Relaxed structures from a DFT study of Li on Be's site next to Li on Be's site in BeO (P63mc)

They can include metastable forms and reference structures, such as a clean host or a free molecule. Learned potentials proposed many of the starting structures, and made any amorphous part.

A periodic cell (Be148Li2O150), relaxed in r2SCAN:
300
Lattice="13.4541 0 0 -6.727 11.6516 0 0 0 13.1118" pbc="T T T"
Be 0.004 1.552 0
Be 2.695 1.554 0.002
Be 5.383 1.558 0.007
Be 8.075 1.56 0.005
Be -1.338 3.878 0
Be 1.351 3.881 0
Be 4.04 3.882 0.005
Be 6.727 3.88 0.006
Be 9.429 3.869 0.021
Be -2.675 6.206 0.021
Be 0.007 6.212 0.002
Be 2.691 6.214 0
Be 5.374 6.217 0.022
Be 8.076 6.216 0.006
Be -4.033 8.55 0.019
Be -1.343 8.547 0.007
Be 1.342 8.549 0.003
Be 4.028 8.552 0.001
Be 6.723 8.553 0.015
Be -5.383 10.877 0.005
Be -2.686 10.88 0.007
Be 0 10.883 0.002
Be 2.687 10.882 0.001
Be 5.379 10.879 0
O 10.768 1.549 1.649
O 2.688 6.217 1.648
O 4.027 8.551 1.647
O 5.38 10.876 1.649
O 0.004 1.55 1.651
O 2.692 1.552 1.653
O 5.38 1.552 1.661
O 8.072 1.551 1.658
O -1.338 3.882 1.65
O 1.349 3.883 1.651
O 4.035 3.885 1.658
O 6.727 3.879 1.664
O 9.426 3.872 1.665
O -2.674 6.219 1.661
O 0.006 6.216 1.651
O 5.371 6.221 1.664
O 8.078 6.217 1.663
O -4.03 8.549 1.661
O -1.345 8.547 1.655
O 1.34 8.548 1.651
O 6.72 8.55 1.657
O -5.38 10.873 1.653
O -2.692 10.875 1.657
O -0.004 10.876 1.652
O 2.687 10.877 1.65
Be 1.348 0.777 2.187
Be 4.038 0.778 2.191
Be 6.727 0.778 2.189
Be 9.417 0.779 2.185
Be 12.11 0.777 2.184
Be 0.005 3.105 2.185
Be 2.693 3.106 2.187
Be 5.384 3.108 2.192
Be 8.071 3.105 2.191
Be 10.772 3.1 2.186
Be -1.334 5.433 2.186
Be 1.348 5.436 2.184
Be 4.028 5.437 2.184
Be 6.724 5.433 2.175
Be 9.431 5.43 2.173
Be -2.686 7.769 2.192
Be -0.001 7.768 2.186
Be 2.683 7.77 2.181
Be 5.369 7.774 2.177
Be 8.072 7.77 2.176
Be -4.035 10.099 2.192
Be -1.345 10.1 2.19
Be 1.341 10.102 2.185
Be 4.03 10.104 2.181
Be 6.724 10.104 2.183
O 1.349 0.771 3.839
O 4.034 0.773 3.842
O 6.725 0.776 3.836
O 9.419 0.779 3.833
O 12.113 0.773 3.835
O 0.008 3.101 3.834
O 2.692 3.103 3.836
O 5.384 3.111 3.849
O 8.068 3.11 3.843
O 10.779 3.097 3.828
O -1.332 5.432 3.832
O 1.348 5.436 3.834
O 4.026 5.439 3.827
O 6.721 5.437 3.828
O 9.44 5.428 3.809
O -2.696 7.771 3.843
O -0.006 7.768 3.837
O 2.679 7.77 3.83
O 5.364 7.779 3.817
O 8.067 7.772 3.825
O -4.039 10.091 3.849
O -1.349 10.098 3.841
O 1.339 10.101 3.835
O 4.03 10.105 3.83
O 6.723 10.104 3.83
Be 5.364 6.225 4.332
Be 8.097 6.196 4.303
Be 6.706 8.551 4.334
Be 0.003 1.55 4.371
Be 10.767 1.549 4.37
Be 2.693 1.552 4.374
Be 5.383 1.554 4.375
Be 8.071 1.554 4.373
Be -1.336 3.877 4.368
Be 1.35 3.881 4.37
Be 4.034 3.885 4.37
Be 6.728 3.886 4.382
Be 9.433 3.872 4.356
Be -2.675 6.208 4.358
Be 0.006 6.212 4.369
Be 2.686 6.217 4.366
Be -4.045 8.537 4.365
Be -1.349 8.546 4.373
Be 1.336 8.55 4.367
Be 4.016 8.556 4.355
Be -5.385 10.873 4.37
Be -2.692 10.874 4.376
Be -0.004 10.88 4.373
Be 2.683 10.882 4.367
Be 5.376 10.877 4.366
O 8.117 6.185 5.921
O 0.007 1.544 6.022
O 2.691 1.549 6.025
O 10.773 1.539 6.017
O 5.38 1.552 6.014
O 8.07 1.551 6.01
O -1.326 3.878 6.016
O 1.351 3.883 6.018
O 4.027 3.897 6.009
O 9.452 3.862 5.978
O -2.656 6.216 5.997
O 0.015 6.216 6.018
O 2.691 6.223 6.02
O 5.362 6.244 5.975
O -1.359 8.543 6.028
O 6.691 8.54 5.979
O 1.329 8.552 6.017
O 4.001 8.563 6.002
O -5.385 10.859 6.028
O -2.704 10.86 6.03
O -0.011 10.876 6.024
O 2.679 10.88 6.016
O 5.379 10.866 6.021
O 6.731 3.929 6.074
O -4.08 8.511 6.059
Be 6.748 5.516 6.402
Be 8.004 7.695 6.413
Be 4.039 5.442 6.538
Be 9.484 5.393 6.536
Be -2.697 7.746 6.546
Be -0.004 7.765 6.55
Be 5.321 7.796 6.525
Be 6.718 10.084 6.54
Be 1.349 0.769 6.559
Be 4.038 0.777 6.558
Be 6.727 0.789 6.56
Be 9.415 0.782 6.558
Be 12.114 0.768 6.555
Be 0.013 3.1 6.556
Be 2.694 3.109 6.559
Be 5.364 3.109 6.581
Be 8.115 3.105 6.575
Be 10.787 3.091 6.554
Be -1.32 5.428 6.553
Be 1.355 5.435 6.554
Be 2.667 7.776 6.55
Be -4.048 10.079 6.551
Be -1.349 10.098 6.557
Be 1.335 10.106 6.555
Be 4.015 10.112 6.551
O 6.813 6.048 8.048
O 9.632 5.319 8.114
O 7.584 7.369 8.054
O 1.352 0.746 8.21
O 12.133 0.747 8.206
O 4.028 0.758 8.207
O 6.73 0.789 8.206
O 9.433 0.761 8.205
O 0.029 3.089 8.206
O 2.678 3.105 8.208
O 5.279 3.068 8.165
O 8.226 3.059 8.157
O 10.848 3.054 8.202
O -1.273 5.426 8.205
O 1.372 5.434 8.206
O 4.078 5.457 8.198
O -2.685 7.751 8.215
O 0.001 7.765 8.205
O 2.649 7.777 8.205
O 5.224 7.855 8.2
O 6.736 10.041 8.201
O -4.04 10.058 8.219
O -1.349 10.093 8.215
O 1.334 10.104 8.208
O 4.011 10.122 8.206
Be 0.012 1.54 8.742
Be 10.783 1.531 8.739
Be 2.694 1.552 8.741
Be 5.382 1.586 8.735
Be 8.096 1.584 8.732
Be 9.498 3.837 8.711
Be -1.308 3.863 8.739
Be 1.357 3.877 8.744
Be 4.046 3.869 8.74
Li 6.767 3.935 8.715
Be -2.634 6.149 8.734
Be 0.032 6.206 8.745
Be 2.693 6.22 8.74
Be -1.3 8.541 8.747
Be 1.328 8.555 8.745
Be 0.003 10.898 8.744
Be 2.676 10.894 8.745
Be 5.371 10.867 8.74
Be 5.292 6.359 8.768
Be 6.557 8.532 8.763
Be 3.942 8.597 8.755
Be -5.392 10.854 8.754
Be -2.666 10.905 8.75
Be -3.742 8.677 8.872
Li 8.337 6.042 8.953
O 0.007 1.546 10.392
O 10.772 1.545 10.393
O 2.694 1.552 10.393
O 5.383 1.563 10.395
O 8.076 1.565 10.395
O -1.328 3.878 10.394
O 1.352 3.884 10.396
O 4.038 3.892 10.395
O 9.439 3.888 10.398
O -2.678 6.203 10.399
O 0.013 6.216 10.396
O 2.697 6.22 10.389
O 5.383 6.236 10.386
O -4.031 8.536 10.392
O -1.347 8.542 10.394
O 6.717 8.534 10.384
O 1.336 8.551 10.395
O 4.015 8.558 10.405
O -5.382 10.864 10.396
O -2.694 10.872 10.394
O -0.005 10.882 10.395
O 2.683 10.881 10.397
O 5.383 10.866 10.388
O 6.734 3.917 10.526
O 8.089 6.211 10.633
Be 1.35 0.779 10.93
Be 4.047 0.792 10.93
Be 6.731 0.797 10.924
Be 9.412 0.79 10.926
Be 12.111 0.775 10.927
Be 0.01 3.103 10.929
Be 2.702 3.111 10.928
Be 5.408 3.132 10.935
Be 8.066 3.133 10.933
Be 10.769 3.105 10.926
Be -1.332 5.426 10.93
Be 1.354 5.435 10.929
Be 4.042 5.436 10.928
Be 0.005 7.764 10.934
Be 2.68 7.772 10.935
Be 5.365 7.772 10.949
Be -1.34 10.103 10.935
Be 1.34 10.108 10.931
Be 4.024 10.109 10.935
Be 6.722 10.094 10.932
Be 6.744 5.433 11
Be 9.428 5.421 10.999
Be -2.671 7.734 10.954
Be 8.058 7.742 10.975
Be -4.039 10.115 10.953
O 1.35 0.774 12.578
O 4.038 0.775 12.581
O 6.728 0.781 12.581
O 9.42 0.778 12.58
O 12.114 0.774 12.576
O 0.008 3.102 12.579
O 2.693 3.105 12.58
O 5.372 3.102 12.603
O 8.088 3.106 12.605
O 10.776 3.101 12.581
O -1.333 5.435 12.581
O 1.35 5.437 12.578
O 4.035 5.441 12.58
O 9.448 5.423 12.638
O -2.689 7.765 12.586
O -0.001 7.769 12.58
O 2.685 7.77 12.58
O 5.376 7.776 12.586
O 8.074 7.8 12.619
O -4.032 10.101 12.583
O -1.346 10.098 12.58
O 1.342 10.101 12.58
O 4.033 10.104 12.58
O 6.725 10.101 12.578
O 6.707 5.449 12.651
Be 10.767 1.552 13.11

A periodic cell (Be148Li2O150, charge -1, net moment 1 μB), relaxed in r2SCAN:
300
Lattice="13.4541 0 0 -6.727 11.6516 0 0 0 13.1118" pbc="T T T"
Be 2.707 1.48 0.039
Be 5.386 1.551 0.002
Be 8.072 1.553 0
Be 4.107 3.906 0.039
Be 6.743 3.888 0.004
Be 9.411 3.884 0.001
Be 5.38 6.222 0
Be 8.074 6.216 0
Be -4.037 8.542 0
Be -1.349 8.55 0.001
Be 6.727 8.544 0.002
Be 4.038 8.553 0
Be -5.389 10.872 0
Be -2.687 10.859 0.004
Be 0 10.875 0
Be 5.375 10.869 0
O -1.342 3.88 1.649
O -2.689 6.213 1.649
O 0.004 6.213 1.649
O -0.001 1.545 1.654
O 2.697 1.527 1.687
O 5.385 1.552 1.66
O 8.074 1.553 1.654
O 10.763 1.552 1.65
O 4.062 3.891 1.687
O 6.736 3.885 1.659
O 9.418 3.885 1.655
O 2.698 6.219 1.654
O 5.387 6.218 1.657
O 8.075 6.215 1.653
O -4.036 8.541 1.653
O -1.347 8.543 1.655
O 1.347 8.545 1.65
O 4.04 8.547 1.656
O 6.729 8.543 1.655
O -5.383 10.867 1.657
O -2.688 10.866 1.659
O 0.001 10.874 1.654
O 2.691 10.874 1.652
O 5.381 10.87 1.656
O 1.374 3.867 1.769
Be 1.337 0.771 2.194
Be 4.045 0.766 2.202
Be 6.73 0.775 2.188
Be 9.421 0.777 2.184
Be 12.111 0.777 2.182
Be 0.014 3.103 2.177
Be 2.698 3.103 2.209
Be 5.395 3.105 2.202
Be 8.079 3.107 2.189
Be 10.771 3.108 2.18
Be -1.335 5.431 2.173
Be 1.356 5.427 2.177
Be 4.036 5.447 2.194
Be 6.73 5.439 2.188
Be 9.422 5.437 2.184
Be -2.689 7.763 2.184
Be 0.003 7.76 2.18
Be 2.692 7.765 2.182
Be 5.383 7.769 2.187
Be 8.074 7.767 2.187
Be -4.037 10.094 2.188
Be -1.343 10.092 2.189
Be 1.347 10.095 2.184
Be 4.037 10.097 2.187
Be 6.726 10.096 2.187
O 1.345 0.774 3.847
O 4.042 0.771 3.85
O 6.73 0.775 3.839
O 9.418 0.776 3.836
O 12.107 0.774 3.836
O -0.004 3.101 3.85
O 5.39 3.104 3.85
O 8.075 3.106 3.839
O 10.763 3.106 3.835
O -1.344 5.437 3.833
O 1.349 5.444 3.85
O 4.039 5.439 3.847
O 6.729 5.438 3.84
O 9.418 5.438 3.836
O -2.691 7.767 3.836
O 0 7.768 3.835
O 2.692 7.77 3.836
O 5.383 7.768 3.839
O 8.073 7.767 3.838
O -4.036 10.096 3.84
O -1.344 10.096 3.839
O 1.346 10.098 3.836
O 4.035 10.098 3.838
O 6.727 10.096 3.839
O 2.708 3.097 3.867
Be -0.002 1.553 4.375
Be 2.694 1.551 4.388
Be 5.385 1.551 4.38
Be 8.074 1.553 4.372
Be 10.764 1.554 4.368
Be -1.344 3.883 4.368
Be 1.349 3.881 4.371
Be 4.039 3.882 4.388
Be 6.731 3.884 4.377
Be 9.421 3.883 4.369
Be -2.688 6.212 4.368
Be 0.001 6.213 4.368
Be 2.69 6.216 4.375
Be 5.382 6.215 4.375
Be 8.074 6.214 4.372
Be -4.035 8.543 4.372
Be -1.344 8.542 4.369
Be 1.346 8.543 4.368
Be 4.035 8.545 4.371
Be 6.727 8.544 4.373
Be -5.382 10.873 4.375
Be -2.69 10.871 4.377
Be 0.001 10.873 4.372
Be 2.691 10.875 4.371
Be 5.381 10.875 4.371
O -0.003 1.55 6.021
O 2.69 1.553 6.037
O 5.383 1.552 6.025
O 8.072 1.553 6.022
O 10.76 1.553 6.018
O -1.351 3.886 6.017
O 1.346 3.883 6.029
O 4.036 3.884 6.037
O 6.728 3.886 6.024
O 9.415 3.885 6.018
O -2.694 6.216 6.018
O -0.004 6.217 6.017
O 2.692 6.218 6.021
O 5.384 6.216 6.022
O 8.072 6.215 6.022
O -4.038 8.544 6.022
O -1.348 8.545 6.018
O 1.344 8.547 6.018
O 4.036 8.546 6.02
O 6.727 8.544 6.021
O -5.383 10.872 6.022
O -2.692 10.872 6.024
O -0.001 10.875 6.022
O 2.689 10.875 6.02
O 5.38 10.874 6.02
Be 1.342 0.776 6.563
Be 4.035 0.777 6.566
Be 6.726 0.777 6.561
Be 9.417 0.777 6.557
Be 12.107 0.777 6.557
Be -0.003 3.108 6.559
Be 2.685 3.11 6.591
Be 5.381 3.107 6.566
Be 8.072 3.108 6.558
Be 10.761 3.107 6.554
Be -1.347 5.438 6.554
Be 1.343 5.439 6.559
Be 4.035 5.44 6.563
Be 6.726 5.438 6.561
Be 9.417 5.438 6.556
Be -2.692 7.768 6.556
Be -0.002 7.769 6.554
Be 2.689 7.769 6.557
Be 5.38 7.769 6.558
Be 8.071 7.768 6.558
Be -4.038 10.098 6.561
Be -1.347 10.098 6.558
Be 1.344 10.098 6.557
Be 4.035 10.098 6.556
Be 6.725 10.098 6.558
O 1.335 0.769 8.198
O 4.042 0.772 8.203
O 6.727 0.776 8.208
O 9.414 0.776 8.205
O 12.099 0.773 8.201
O -0.02 3.104 8.193
O 2.682 3.112 8.248
O 5.389 3.104 8.203
O 8.071 3.106 8.203
O 10.751 3.104 8.197
O -1.354 5.442 8.197
O 4.037 5.45 8.198
O 6.726 5.439 8.208
O 9.414 5.439 8.204
O 1.338 5.456 8.193
O -2.694 7.77 8.204
O -0.004 7.78 8.197
O 2.689 7.777 8.201
O 5.38 7.773 8.204
O 8.07 7.769 8.206
O -4.039 10.098 8.208
O -1.345 10.099 8.203
O 1.344 10.101 8.205
O 4.032 10.1 8.203
O 6.722 10.096 8.204
Be -0.004 1.554 8.741
Be 5.377 1.556 8.748
Be 8.07 1.554 8.743
Be 10.76 1.555 8.741
Be -1.359 3.885 8.74
Be 6.727 3.884 8.747
Be 9.413 3.884 8.741
Be -2.694 6.216 8.741
Be -0.008 6.224 8.74
Be 2.688 6.216 8.741
Be 5.378 6.219 8.748
Be 8.07 6.215 8.743
Be -4.039 8.546 8.743
Be -1.348 8.548 8.741
Be 1.343 8.546 8.741
Be 4.033 8.547 8.742
Be 6.723 8.546 8.743
Be -5.388 10.875 8.748
Be -2.691 10.875 8.747
Be -0.002 10.876 8.743
Be 2.689 10.876 8.741
Be 5.378 10.876 8.742
Be 2.684 1.539 8.77
Be 1.306 3.906 8.779
Be 4.045 3.896 8.77
O 2.688 1.403 10.368
O -0.008 1.537 10.374
O 5.382 1.553 10.396
O 8.071 1.553 10.393
O 10.755 1.551 10.39
O -1.408 3.894 10.371
O 6.756 3.888 10.392
O 9.405 3.886 10.388
O 1.176 3.981 10.366
O 4.165 3.961 10.368
O -2.706 6.223 10.388
O 2.701 6.229 10.374
O 5.399 6.244 10.394
O 8.073 6.219 10.392
O -0.041 6.262 10.371
O -4.041 8.541 10.392
O 6.726 8.545 10.392
O -1.354 8.554 10.388
O 1.343 8.552 10.39
O 4.037 8.552 10.388
O -5.399 10.844 10.394
O -2.68 10.847 10.392
O 0 10.876 10.393
O 2.688 10.876 10.391
O 5.375 10.87 10.388
Be 1.347 0.763 10.921
Be 4.025 0.76 10.92
Be 6.722 0.78 10.927
Be 9.416 0.776 10.927
Be 12.109 0.776 10.925
Be -0.048 3.117 10.924
Li 2.643 3.134 10.859
Be 5.39 3.125 10.92
Be 8.075 3.109 10.928
Be 10.746 3.11 10.927
Be -1.353 5.441 10.916
Be 4.048 5.443 10.921
Be 6.727 5.442 10.924
Be 9.414 5.439 10.925
Be 1.312 5.474 10.924
Be -2.694 7.77 10.925
Be -0.012 7.781 10.927
Be 2.692 7.767 10.925
Be 5.383 7.776 10.927
Be 8.07 7.769 10.926
Be -4.04 10.095 10.924
Be -1.346 10.095 10.928
Be 1.344 10.1 10.927
Be 4.034 10.099 10.926
Be 6.72 10.093 10.927
O -0.153 3.019 12.518
O 1.345 5.614 12.518
O 4.054 0.747 12.586
O 12.086 0.743 12.576
O 1.344 0.767 12.587
O 6.729 0.775 12.581
O 9.41 0.773 12.578
O 5.416 3.106 12.586
O 8.071 3.106 12.582
O 10.72 3.103 12.577
O -1.349 5.439 12.569
O 4.044 5.443 12.587
O 6.73 5.441 12.581
O 9.414 5.439 12.578
O -2.695 7.77 12.578
O -0.019 7.807 12.577
O 2.708 7.804 12.576
O 5.385 7.774 12.581
O 8.071 7.768 12.579
O -4.038 10.093 12.581
O -1.345 10.099 12.582
O 1.344 10.106 12.578
O 4.034 10.099 12.578
O 6.723 10.092 12.581
O 2.858 3.01 12.735
Li 1.287 3.917 13.018
Be -0.025 1.557 13.093
Be 10.759 1.551 13.104
Be -1.356 3.862 13.09
Be -2.684 6.21 13.106
Be 0.013 6.234 13.09
Be 2.675 6.234 13.093
Be 1.345 8.549 13.104
Be 2.69 10.875 13.11

A periodic cell (Be148Li2O150, charge +1, net moment 1 μB), relaxed in HSEsol:
300
Lattice="13.3585 0 0 -6.6792 11.5688 0 0 0 13.0094" pbc="T T T"
Be 0.001 1.54 0.002
Be 2.671 1.54 0.008
Be 5.342 1.541 0.013
Be 8.016 1.547 0.004
Be 9.358 3.84 0.017
Be -1.332 3.851 0
Be 1.336 3.855 0.005
Be 4.006 3.856 0.013
Be 6.676 3.851 0.012
Be -2.658 6.161 0.02
Be 0.003 6.167 0.003
Be 2.667 6.173 0.006
Be 5.332 6.176 0.026
Be 8.017 6.169 0.005
Be -4.005 8.486 0.02
Be -1.336 8.482 0.008
Be 1.33 8.488 0.005
Be 3.996 8.493 0.004
Be 6.673 8.494 0.018
Be -5.346 10.798 0.007
Be -2.67 10.797 0.011
Be -0.001 10.8 0.005
Be 2.666 10.804 0.002
Be 5.339 10.802 0.001
O 0.003 1.54 1.639
O 2.672 1.541 1.644
O 8.013 1.541 1.643
O 10.69 1.538 1.635
O 9.355 3.843 1.649
O -1.33 3.853 1.636
O 1.339 3.856 1.64
O 4.007 3.857 1.649
O -2.657 6.173 1.647
O 0.005 6.17 1.638
O 2.668 6.173 1.639
O 8.018 6.171 1.649
O -4.002 8.487 1.649
O -1.337 8.485 1.643
O 1.329 8.487 1.639
O 3.997 8.491 1.636
O 6.672 8.49 1.646
O -5.342 10.797 1.641
O -2.673 10.796 1.646
O -0.005 10.798 1.641
O 2.666 10.8 1.637
O 5.341 10.799 1.636
O 5.341 1.542 1.651
O 6.678 3.851 1.653
O 5.332 6.177 1.653
Be 1.336 0.771 2.17
Be 4.007 0.769 2.172
Be 6.68 0.77 2.169
Be 9.351 0.773 2.166
Be 12.023 0.772 2.166
Be 0.003 3.082 2.167
Be 2.671 3.084 2.169
Be 5.345 3.085 2.172
Be 8.015 3.082 2.172
Be 10.695 3.077 2.166
Be -1.326 5.394 2.168
Be 1.336 5.398 2.168
Be 3.998 5.402 2.166
Be 6.676 5.398 2.156
Be 9.364 5.391 2.152
Be -2.668 7.712 2.174
Be -0.002 7.712 2.169
Be 2.663 7.716 2.164
Be 5.33 7.723 2.159
Be 8.014 7.717 2.157
Be -4.008 10.026 2.174
Be -1.336 10.026 2.172
Be 1.332 10.029 2.167
Be 4.001 10.034 2.163
Be 6.675 10.034 2.165
O 1.341 0.768 3.81
O 4.008 0.768 3.814
O 6.678 0.77 3.807
O 9.351 0.775 3.803
O 12.027 0.77 3.805
O 0.01 3.08 3.806
O 2.676 3.082 3.81
O 5.35 3.09 3.826
O 8.009 3.089 3.816
O 10.702 3.076 3.798
O -1.322 5.393 3.802
O 1.34 5.397 3.807
O 3.999 5.401 3.802
O 6.674 5.4 3.802
O 9.374 5.389 3.778
O -2.677 7.715 3.814
O -0.006 7.712 3.808
O 2.66 7.715 3.802
O 5.325 7.725 3.788
O 8.01 7.719 3.796
O -4.01 10.021 3.819
O -1.339 10.025 3.813
O 1.33 10.029 3.806
O 4.001 10.036 3.8
O 6.676 10.036 3.799
Be 0.003 1.539 4.334
Be 2.672 1.54 4.334
Be 5.347 1.535 4.323
Be 8.017 1.541 4.333
Be 10.691 1.539 4.332
Be -1.326 3.85 4.331
Be 9.369 3.845 4.316
Be 1.339 3.855 4.332
Be 4.003 3.863 4.319
Be 6.688 3.866 4.328
Be -2.655 6.163 4.32
Be 0.006 6.168 4.332
Be 2.666 6.176 4.331
Be 5.326 6.188 4.295
Be 8.044 6.157 4.262
Be -4.014 8.478 4.328
Be -1.338 8.483 4.337
Be 1.326 8.489 4.331
Be 3.987 8.498 4.318
Be 6.658 8.495 4.294
Be -5.347 10.797 4.333
Be -2.672 10.793 4.337
Be -0.002 10.798 4.336
Be 2.664 10.805 4.33
Be 5.337 10.802 4.33
O 9.382 3.832 5.932
O 8.064 6.147 5.874
O -2.636 6.17 5.95
O 5.327 6.205 5.934
O 6.642 8.487 5.927
O 0.01 1.534 5.976
O 2.678 1.541 5.98
O 5.347 1.546 5.969
O 8.011 1.54 5.963
O 10.696 1.529 5.97
O -1.314 3.848 5.97
O 1.35 3.855 5.976
O 4.012 3.869 5.97
O 6.682 3.91 6.049
O 0.018 6.169 5.972
O 2.678 6.177 5.978
O -4.048 8.456 6.011
O -1.349 8.482 5.982
O 1.32 8.49 5.971
O 3.971 8.506 5.955
O -5.345 10.787 5.981
O -2.681 10.787 5.984
O -0.011 10.8 5.979
O 2.658 10.804 5.968
O 5.34 10.792 5.974
Be 6.706 5.502 6.347
Be 7.949 7.655 6.348
Be 5.348 3.091 6.42
Be 1.339 0.764 6.504
Be 4.008 0.765 6.492
Be 6.689 0.773 6.502
Be 9.352 0.774 6.504
Be 12.029 0.765 6.501
Be 0.015 3.077 6.5
Be 2.677 3.084 6.491
Be 8.068 3.074 6.515
Be 10.713 3.067 6.499
Be -1.308 5.388 6.497
Be 1.347 5.398 6.5
Be 4.015 5.416 6.483
Be 9.419 5.356 6.478
Be -2.676 7.691 6.49
Be -0.003 7.709 6.496
Be 2.649 7.725 6.497
Be 5.284 7.754 6.471
Be -4.018 10.011 6.494
Be -1.337 10.021 6.503
Be 1.328 10.032 6.501
Be 3.987 10.044 6.498
Be 6.67 10.02 6.485
O 6.798 6.049 7.995
O 7.513 7.33 7.974
O 1.352 0.749 8.147
O 12.049 0.747 8.141
O 4.012 0.763 8.143
O 6.681 0.776 8.145
O 9.362 0.759 8.141
O 5.178 2.996 8.096
O 8.141 3.033 8.092
O 10.765 3.031 8.136
O 0.043 3.067 8.141
O 2.706 3.083 8.142
O 9.556 5.276 8.051
O -1.26 5.382 8.139
O 1.373 5.393 8.144
O 4.068 5.419 8.142
O -2.67 7.69 8.149
O 0.002 7.706 8.141
O 2.632 7.723 8.142
O 5.185 7.81 8.134
O 1.325 10.03 8.144
O 6.69 9.979 8.136
O 3.982 10.056 8.141
O -4.005 9.998 8.153
O -1.34 10.018 8.152
Be 9.433 3.811 8.648
Li 6.901 4.158 8.649
Be 0.013 1.528 8.676
Be 2.674 1.532 8.686
Be 5.36 1.473 8.718
Be 10.707 1.517 8.672
Be 8.04 1.563 8.671
Be -1.298 3.835 8.671
Be 1.341 3.862 8.684
Be 3.965 3.921 8.735
Be -2.604 6.098 8.661
Be 0.033 6.163 8.678
Be 2.67 6.194 8.678
Be 5.263 6.34 8.707
Be -1.292 8.472 8.679
Be 1.317 8.493 8.678
Be 3.911 8.546 8.689
Be 6.508 8.489 8.694
Be -5.354 10.78 8.687
Be -2.648 10.813 8.683
Be 0.008 10.8 8.68
Be 2.657 10.816 8.678
Be 5.333 10.794 8.672
Be -3.708 8.625 8.801
Li 8.384 6.158 8.892
O 0.008 1.535 10.311
O 2.676 1.541 10.315
O 5.342 1.543 10.321
O 8.012 1.549 10.313
O 10.693 1.533 10.311
O -1.322 3.848 10.31
O 1.345 3.855 10.312
O 4.003 3.871 10.327
O 9.36 3.854 10.311
O -2.669 6.153 10.312
O 0.011 6.169 10.314
O 2.678 6.178 10.309
O 5.341 6.195 10.308
O -4.01 8.469 10.308
O -1.343 8.477 10.311
O 1.324 8.488 10.314
O 3.985 8.499 10.324
O 6.668 8.474 10.302
O -5.344 10.787 10.314
O -2.677 10.792 10.312
O -0.007 10.8 10.314
O 2.662 10.803 10.315
O 5.344 10.79 10.307
O 6.655 3.881 10.404
O 8.018 6.158 10.545
Be 1.335 0.77 10.849
Be 9.347 0.78 10.844
Be 12.024 0.769 10.843
Be 0.005 3.078 10.846
Be 8.004 3.098 10.84
Be 10.689 3.078 10.84
Be -1.326 5.386 10.845
Be 1.341 5.399 10.849
Be 1.332 10.032 10.849
Be 6.672 10.024 10.849
Be 4.008 0.773 10.86
Be 6.689 0.777 10.853
Be 2.671 3.083 10.859
Be 5.358 3.099 10.868
Be 4.009 5.414 10.862
Be 6.68 5.402 10.916
Be 9.355 5.375 10.914
Be -2.657 7.675 10.869
Be 0.002 7.707 10.851
Be 2.658 7.721 10.854
Be 5.324 7.727 10.868
Be 7.992 7.688 10.897
Be -4.016 10.038 10.87
Be -1.333 10.024 10.853
Be 3.995 10.04 10.851
O 1.339 0.768 12.481
O 4.007 0.767 12.487
O 6.677 0.772 12.486
O 9.349 0.774 12.481
O 12.026 0.769 12.477
O 0.006 3.081 12.479
O 2.672 3.083 12.487
O 5.331 3.077 12.503
O 8.018 3.086 12.493
O 10.694 3.079 12.48
O -1.327 5.395 12.48
O 1.339 5.397 12.48
O 4.004 5.403 12.488
O 6.653 5.402 12.546
O 9.376 5.383 12.536
O -2.673 7.707 12.486
O -0.004 7.712 12.482
O 2.664 7.715 12.483
O 5.336 7.72 12.49
O 8.012 7.741 12.52
O -4.006 10.026 12.485
O -1.339 10.024 12.483
O 1.331 10.028 12.482
O 4.003 10.033 12.482
O 6.676 10.029 12.479
Be 10.689 1.54 13.008
